First-principles data

r2SCAN+rVV10 predicts that rhombohedral Cl30 Cs7 I1 Th6 (space group R-3) has a volume of 30 Å³/atom.
DFT (r2SCAN) predicts that rhombohedral O3 Sc1 Ti1 (space group R-3) (no spin) has a volume of 11 Å³/atom.
DFT-PBE predicts that tetragonal Eu2 F2 S3 Zn2 (space group I-4m2) has a volume of 19 Å³/atom.
r2SCAN+U predicts that BeCoSiO4 (space group I-4) has a volume of 10 Å³/atom.